Calculated properties

crystal  space group  theory  Eg used (HSE06+SOC) [eV]
NaAlSn5  P2_1  r²SCAN's bands fitted to HSE06's (with spin-orbit coupling)  0.66